Calculated properties

We ran DFT (PBEsol) on Ti2MnB2 (No. 65) and found that its V/N is 10 A^3/atom. When RbBrF2 (R-3m) (-0.75% biaxial strain in the (0001) plane) is calculated with vdW-DF-cx (remark: without LO-TO splitting), the highest optical phonon frequency at Γ is 456 1/cm. When Ga5PAs3Sb (No. 160) ([11-20] axis strained by +2.25%, remaining dimensions unchanged) is calculated with HSE06 hybrid DFT, the calculated bandgap is 0.3 eV. When YNiGe2 (No. 166) is calculated with PET-OMat-S (machine-learned potential), the V/N is 18 A^3/atom. We ran PET-MAD-S 1.6+D3(BJ) (machine-learned potential) on WMoS3Se (No. 156) and found that its lowest optical phonon frequency at Γ (imaginary shown as negative) is 31.01 1/cm. We ran r²SCAN+D3(BJ) on Na2HOCl (P4mm) and found that its V/N is 15 A^3/atom. When ScInAuAl (No. 47) is calculated with PET-MAD-S 1.6 (machine-learned potential) (remark: without LO-TO splitting), the highest optical phonon frequency at Γ is 282 1/cm. We ran HSE06 hybrid DFT on Ba2SnPbO6 (No. 12) (-1% [100] uniaxial strain) and found that its calculated bandgap is 1.5 eV. We ran HSE12s on Hf2ZrTaTi8 (No. 12) and found that its V/N is 19 A^3/atom. We ran MS0 on PbGeP2 (No. 122) and found that its ΔH_f is 0.2 eV per atom. We ran rVV10 on γ-H4NI and found that its V/N is 14 A^3/atom. When VPd2 (Cmcm) (on the lattice of VCu2) is calculated with MACE-MPA-0 (machine-learned potential), the lowest optical phonon frequency at Γ (imaginary shown as negative) is 148.3 1/cm. When KSbTe2 (R-3m) is calculated with HSE06 hybrid DFT, the calculated bandgap is 1.2 eV. When Y2Zn4Al3Ga (No. 21) is calculated with r2SCAN meta-GGA, the V/N is 18 A^3/atom. We ran HISS+SOC on Al5N2PAs2 (No. 8) and found that its calculated bandgap is 1.7 eV. We ran DFT (PBEsol) on infinite-layer CaCuO2 (+1.5% [110] uniaxial strain) and found that its average DOS within approximately ±0.2 eV of the Fermi level is 0.178 states/eV per atom, its average band velocity magnitude at E_F is 6.634 10⁵ m/s, its energy relative to the unstrained structure is 2.484 meV per atom and its uniaxial stress (+ tensile, − compressive) is 4.653 GPa. When TiMo3 (No. 123) is calculated with DFT (PBEsol), the average DOS within approximately ±0.2 eV of the Fermi level is 0.783 states/eV per atom, the average band velocity magnitude at E_F is 5.620 10⁵ m/s, the Voigt–Reuss–Hill shear modulus is 82.22 GPa, the Hill-averaged Young's modulus is 221.2 GPa, the second-order elastic constant C11 is 335.7 GPa and the second-order elastic constant C12 is 218.3 GPa. We ran rMS-RPBEl on TiCd2 (No. 191) and found that its average DOS within approximately ±0.2 eV of the Fermi level is 1.006 states/eV per atom, its average band velocity magnitude at E_F is 2.598 10⁵ m/s, its DOS spin polarization near E_F is 49.51 % and its max. atomic spin moment m_s is 1.070 Bohr magnetons. We ran HSE06 hybrid DFT on NiAuBi3 (No. 11) (shear strain of +6.75% between the [010] and [001] directions) and found that its average DOS within approximately ±0.2 eV of the Fermi level is 0.358 states/eV per atom, its energy relative to the unstrained structure is 3.472 meV per atom and its shear stress τ is 0.736 GPa. When Ba2Bi2O2Te3 (C2/m) is calculated with DFT (PBEsol) (remark: without LO-TO splitting), the highest optical phonon frequency at Γ is 481 1/cm. We ran HSE06 hybrid DFT on MnCo (No. 51) and found that its average DOS within approximately ±0.2 eV of the Fermi level is 0.432 states/eV per atom and its average band velocity magnitude at E_F is 5.743 10⁵ m/s. We ran DD-r²SCANH on AlB2N3 (Cm) (at 8 GPa) and found that its calculated smallest valence-to-conduction band gap at the same k-point is 5.348 eV. When diniobium carbide (Nb2C) (No. 162) (keeping the W2C lattice) is calculated with HSE12s, the calculated bandgap is 0.0 eV. Experiment gives unstrained NbC0.5 (alloy, orthorhombic) a band gap of 0 eV (a metal, no gap). When AgTaCl6 (No. 148) ((0001)-plane biaxial strain: +1.5%) is calculated with rSCAN, the calculated bandgap is 2.3 eV.